Simulation summary

| formula | space group | case | theory | remark | result | experimental value |
|---|---|---|---|---|---|---|
| Mg2Pb2SSe3 | P3m1 | - | HSE06 | - | density 4.852 g/cm³; mean distance to the nearest neighbour 2.669 Å; lattice constant a 4.313 Å; lattice constant c 15.55 Å; mean distance from the Pb site to its 4 nearest neighbours 2.915 Å | - |
| TiK₂Br₄Cl₂ | I4/mmm | - | PBEsol | doubtful | hole mass (harmonic mean over directions) 0.986 m_e | - |
| InLiCs₂F₆ | P3̄m1 | - | PBEsol | - | mean electron mass 0.58 electron masses | - |
| MoAl2Cu | P4/mmm | - | EAM (force field) | doubtful: it relaxed to a cell whose proportions differ from the given one's by over 8% | lowest optical phonon at the zone centre (negative if imaginary) 85.70 cm⁻¹ | - |
| Zn₂La₂AsSbO₂ | P4mm | biaxially strained by +0.8% in the (001) plane | MACE-MPA-0 (machine-learned potential) | - | volume 20 Å³ per atom | - |
| Pt₃Se₄Te₂ | P3m1 | +1.6% [112̄0] uniaxial strain | HSE06+D3(BJ) | - | calculated band gap 0.0 eV | - |
| Mg₃Ca₃N₄ | C2 | - | PBEsol | doubtful | hole mass (harmonic mean over directions) 0.615 m_e | - |
| V₂LuYSe₈ | I4̄ | - | r2SCAN | - | lattice constant a 6.391 Å; lattice constant c 14.55 Å; density 5.574 g/cm³; mean distance to the nearest neighbour 2.398 Å; shortest distance from V to its first shell of neighbours 2.291 Å; longest distance from V to its first shell of neighbours 2.296 Å | - |
| WRh4 | I4/m | on the lattice of CrRh4 | PBEsol | - | density of states within about 0.2 eV of the Fermi level 1.092 states/eV per atom | - |
| WZrSi | Fmmm | - | r2SCAN | - | resistivity at 300 K 56 μΩ cm | - |
| MoTi₂ | C2/m | - | PBEsol | - | electron-phonon coupling constant λ 1.077; electrons' mean free path at 300 K 1.781 nm | - |
| Ba2GaAl | R3m | - | r2SCAN+D3(BJ) | doubtful | mean Fermi velocity 2.573 10⁵ m/s | - |
| Al₂B₄N₃P₃ | C222 | - | PBEsol | doubtful: the gap is so narrow that the bands may be inverted | mean electron mass 0.20 electron masses | - |
| Pt₂Ti₂GeSi | R3m | - | rev-vdW-DF2 | - | mean electron mass 0.55 electron masses | - |
| CsSbSTe | R3m | - | LDA | - | elastic constant C13 26.93 GPa; elastic constant C33 69.83 GPa; elastic constant C44 24.48 GPa; Poisson's ratio (Hill average) 0.277; longitudinal speed of sound in a polycrystal 3.479 km/s; transverse speed of sound in a polycrystal 1.932 km/s | - |
| SnPd₂Au | I4̄m2 | - | r2SCAN | - | density 13.01 g/cm³; mean distance to the nearest neighbour 2.819 Å; lattice constant a 3.986 Å; lattice constant c 8.488 Å; mean distance from the Pd site to its 12 nearest neighbours 2.881 Å | - |
| InSc₃O₆ | R3̄ | - | TPSSh | - | calculated smallest direct gap 5.228 eV | - |
| Cd₂Si₂PSbAs₂ | C2 | +1% [010] uniaxial strain | HSE06 | - | longest distance from Cd to its first shell of neighbours 2.802 Å; mean transverse strain -0.338 % | - |
| HgCd₂MgSe₄ | P3m1 | - | r2SCAN | - | volume 28 Å³ per atom | - |
| Be₂SiGeP₃Sb | P1 | - | PBEsol+SOC | - | energy of formation -0.2 eV per atom | - |
| ZrSnCl₆ | R3̄ | +1.6% [0001] uniaxial strain | PET-MAD-S 1.6 (machine-learned potential) | without LO-TO splitting | top optical phonon 322 cm⁻¹ | - |
| MoN₂F₄ | P1̄ | at 1 gigapascals | PBEsol+DMFT | - | largest lasting moment of a d shell in the paramagnet 1.881 μB; largest instantaneous moment of a d shell 2.107 μB | - |
| InBiNa₂S₄ | P2/m | - | LDA | - | volume 22 Å³ per atom | - |
| CoFe₃Nb₂ | R3̄m | - | HSE03 | doubtful | lowest optical phonon at the zone centre (negative if imaginary) 155.5 cm⁻¹ | - |
| TeO₃ | Pnma | - | PBEsol | - | lattice constant a 5.220 Å; lattice constant b 7.286 Å; lattice constant c 5.033 Å; density 6.093 g/cm³; mean distance to the nearest neighbour 1.927 Å | TeO3 (amorphous): density 5075 kg/m³ |
| Al₂GaN₃ | P4/nmm | biaxially strained by +2.4% in the (110) plane | PET-OMat-S+D3(BJ) (machine-learned potential) | - | energy relative to the unstrained cell 11.66 meV/atom; mean in-plane stress, positive in tension 8.446 GPa | - |
| Ga3AlO6 | R-3 | - | MACE-MPA-0 (machine-learned potential) | - | energy of formation -2.3 eV per atom | - |
| CuAu-type InCuSe₂ | - | biaxially strained by +3% in the (001) plane | LDA | - | energy relative to the unstrained cell 8.020 meV/atom; mean in-plane stress, positive in tension 1.761 GPa | - |
| K5AuBr4 | C2/m | - | vdW-DF3-opt1 | doubtful: it includes the strain energy of another functional's geometry | energy of formation -1.6 eV per atom | - |
| InB₃P₂As₂ | P3m1 | - | PBEsol | - | density of states within about 0.2 eV of the Fermi level 0.166 states/eV per atom; elastic constant C11 213.5 GPa; elastic constant C12 73.57 GPa; elastic constant C13 7.68 GPa; elastic constant C33 93.98 GPa; elastic constant C44 -12.87 GPa | - |
| MgSrBa | F4̄3m | - | MS-B86bl | - | energy of formation 0.1 eV per atom | - |
| K₂S₂O₅ | P2₁/m | - | PBEsol | - | mean distance from K to its 7 nearest neighbours 2.833 Å | - |